compound; space group; theory; result
Zr5CuIn4; P4/mmm; r²SCAN; "electron occupation of the 4d subshell per zirconium atom 3.2; normalized first moment of the occupied Zr 4d projected density of states about E_F -1.64 eV; electron occupation of the 3d subshell per copper atom 9.6; normalized first moment of the occupied Cu 3d projected density of states about E_F -3.35 eV; electron occupation of the 5s subshell per indium atom 1.1; normalized first moment of the occupied In 5s projected density of states about E_F -6.19 eV"
LaPdPtAl; R3m; r²SCAN; "electron occupation of the 5d subshell per platinum atom 9.0; normalized first moment of the occupied Pt 5d projected density of states about E_F -3.70 eV; electron occupation of the 3p subshell per aluminum atom 2.1; normalized first moment of the occupied Al 3p projected density of states about E_F -3.29 eV"
GaSeI; Pca2_1; r2SCAN+rVV10; "electron occupation of the 4s subshell per gallium atom 1.1; band center ε_4s − E_VBM of occupied Ga states -7.17 eV; electron occupation of the 4p subshell per gallium atom 1.7; electron occupation of the 4p subshell per selenium atom 4.4; band center ε_4p − E_VBM of occupied Se states -2.91 eV; electron occupation of the 5p subshell per iodine atom 5.2"
C28H32CdN2O4P2S4; P-1; r2SCAN+rVV10; "electron occupation of the 2p subshell per nitrogen atom 3.4; band center ε_2p − E_VBM of occupied N states -4.61 eV; electron occupation of the 1s subshell per hydrogen atom 0.7; band center ε_1s − E_VBM of occupied H states -5.98 eV; electron occupation of the 4d subshell per cadmium atom 10; band center ε_4d − E_VBM of occupied Cd states -7.19 eV"
C5H7N3O3; P21/c; r2SCAN+rVV10; "electron occupation of the 2p subshell per carbon atom 2.6; band center ε_2p − E_VBM of occupied C states -5.73 eV; electron occupation of the 1s subshell per hydrogen atom 0.7; band center ε_1s − E_VBM of occupied H states -5.83 eV; electron occupation of the 2p subshell per oxygen atom 4.3; band center ε_2p − E_VBM of occupied O states -4.15 eV"
Ag4Au3In2; P-1; r²SCAN; "electron occupation of the 5p subshell per indium atom 2.5; normalized first moment of the occupied In 5p projected density of states about E_F -3.79 eV"
C15H17FN2O5; P2_1; r2SCAN+rVV10; "electron occupation of the 2p subshell per carbon atom 2.7; band center ε_2p − E_VBM of occupied C states -5.09 eV; electron occupation of the 1s subshell per hydrogen atom 0.7; band center ε_1s − E_VBM of occupied H states -5.30 eV; electron occupation of the 2p subshell per oxygen atom 4.4; band center ε_2p − E_VBM of occupied O states -4.03 eV"
BaGa2Sb2O7; R32; r²SCAN; "electron occupation of the 5s subshell per antimony atom 1.4; band center ε_5s − E_VBM of occupied Sb states -5.73 eV; electron occupation of the 5p subshell per antimony atom 1.6; band center ε_5p − E_VBM of occupied Sb states -2.94 eV; electron occupation of the 2p subshell per oxygen atom 5.0; band center ε_2p − E_VBM of occupied O states -2.38 eV"
C24H28N2O6; P-1; r2SCAN+rVV10; "electron occupation of the 2p subshell per nitrogen atom 4.1; band center ε_2p − E_VBM of occupied N states -6.19 eV"
K2Fe(TeO4)2·2H2O; P-1; r2SCAN+U; "electron occupation of the 5s subshell per tellurium atom 0.7; band center ε_5s − E_VBM of occupied Te states -10.19 eV; electron occupation of the 5p subshell per tellurium atom 1.4; band center ε_5p − E_VBM of occupied Te states -5.98 eV; electron occupation of the 2p subshell per oxygen atom 5.0; band center ε_2p − E_VBM of occupied O states -4.00 eV"
FeSn2F11; Ibam; r2SCAN+U; "electron occupation of the 2p subshell per fluorine atom 5.6; band center ε_2p − E_VBM of occupied F states -1.96 eV"
Fr5CuBi2; R-3m; r2SCAN+rVV10; "electron occupation of the 3d subshell per copper atom 9.8; band center ε_3d − E_VBM of occupied Cu states -1.91 eV; electron occupation of the 6s subshell per bismuth atom 1.8; band center ε_6s − E_VBM of occupied Bi states -9.69 eV; electron occupation of the 6p subshell per bismuth atom 4.6; band center ε_6p − E_VBM of occupied Bi states -0.92 eV"
Y3Sc2Mg2; Cmmm; r²SCAN; "electron occupation of the 4d subshell per yttrium atom 2.3; normalized first moment of the occupied Y 4d projected density of states about E_F -1.01 eV; electron occupation of the 3d subshell per scandium atom 1.8; normalized first moment of the occupied Sc 3d projected density of states about E_F -0.81 eV"
TlCo2Br6; C2/c; r2SCAN+U+rVV10; "electron occupation of the 6s subshell per thallium atom 1.6; band center ε_6s − E_VBM of occupied Tl states -4.66 eV; electron occupation of the 6p subshell per thallium atom 1.1; electron occupation of the 3d subshell per cobalt atom 7.3; band center ε_3d − E_VBM of occupied Co states -4.05 eV; electron occupation of the 4p subshell per bromine atom 5.4"
Pd4GeSe8; R-3m; r²SCAN; "electron occupation of the 4d subshell per palladium atom 8.8; normalized first moment of the occupied Pd 4d projected density of states about E_F -3.94 eV; electron occupation of the 4s subshell per germanium atom 1.6; normalized first moment of the occupied Ge 4s projected density of states about E_F -8.04 eV; electron occupation of the 4p subshell per germanium atom 2.1; electron occupation of the 4p subshell per selenium atom 4.3"
HSeF; P1; r2SCAN+rVV10; "electron occupation of the 1s subshell per hydrogen atom 0.3; normalized first moment of the occupied H 1s projected density of states about E_F -10.29 eV; electron occupation of the 4p subshell per selenium atom 3.8; normalized first moment of the occupied Se 4p projected density of states about E_F -3.44 eV; electron occupation of the 2p subshell per fluorine atom 5.6; normalized first moment of the occupied F 2p projected density of states about E_F -6.80 eV"